- Si: the Si(001) surface with 1 Cl, 1 Ge and 3 Si added, structure c5bc70: DFT (r2SCAN) E$_{rel}$ (start = 0) -1.66 eV